Computed values

Crystal, Space group, Functional, Result
Y4AlTe, "Pnma, #62", DFT (r2SCAN), mean net atomic charge of Y from Bader analysis 1.12 e; mean net atomic charge of Al from Bader analysis -2.68 e; mean net atomic charge of Te from Bader analysis -1.79 e
Ba3Ca4Sn4, "Immm, #71", DFT (r2SCAN), mean net atomic charge of Ba from Bader analysis 1.17 e; mean net atomic charge of Ca from Bader analysis 1.31 e; mean net atomic charge of Sn from Bader analysis -2.18 e
Na3NdSm2S6, "C2/m, #12", DFT (r2SCAN), mean net atomic charge of Na from Bader analysis 0.87 e; mean net atomic charge of Nd from Bader analysis 1.96 e; mean net atomic charge of Sm from Bader analysis 1.95 e; mean net atomic charge of S from Bader analysis -1.41 e
Ca6Ag2S, "P21/c, #14", DFT (r2SCAN), mean net atomic charge of Ca from Bader analysis 1.21 e; mean net atomic charge of Ag from Bader analysis -2.79 e; mean net atomic charge of S from Bader analysis -1.69 e